Computed values

Task: estimate the MACE-MPA-0 (machine-learned potential) result for TiSi3C4 [P3m1].
Answer: G_Hill 109.0 GPa, aggregate Young's modulus Y (VRH) 276.4 GPa, single-crystal elastic constant C11 369.4 GPa, single-crystal elastic constant C12 134.2 GPa, single-crystal elastic constant C13 101.2 GPa and single-crystal elastic constant C33 369.3 GPa

Q: What does r2SCAN meta-GGA give for Sr2HfSnO6 [P4/m] (+2% isotropic strain within the (001) plane)?
A: The calculated lowest direct band-gap energy E_dir is 4.428 eV.

Q: What does RPBE give for TiIr3O8 [Cmmm] (-1% uniaxial strain along [001])?
A: The calculated bandgap is 0.00 eV.

Task: estimate the r2SCAN meta-GGA result for MgZnO2 [C2/m] (at 7.5 GPa).
Answer: volume per atom 9.1 Å3/atom

Task: estimate the DFT-LDA result for CoCuAl5 [Cm].
Answer: D(E) averaged from about 0.2 eV below to about 0.2 eV above EF 0.444 states/eV per atom

Task: estimate the r2SCAN meta-GGA result for Zn7S4Se3 [R3m].
Answer: cell parameter a 3.894 angstrom, lattice constant c 66.78 angstrom, ρ 4.675 g cm⁻³, mean NN distance 2.362 angstrom, shortest S–X distance (X in the first shell) 2.328 angstrom and distance from S to its farthest first-shell neighbor 2.364 angstrom

Task: estimate the PET-OMat-S (machine-learned potential) result for CeScSi-type GdTiGe (-3% equibiaxial strain in (001), other strain components zero).
Answer: energy relative to the unstrained structure 20.94 meV atom⁻¹ and mean biaxial stress (tension positive) -5.441 GPa

Task: estimate the DFT (PBEsol) result for NaInS2 [R-3m] (+3% biaxial strain in the (0001) plane).
Answer: energy relative to the unstrained structure 13.76 meV atom⁻¹ and mean biaxial stress (tension positive) 3.392 GPa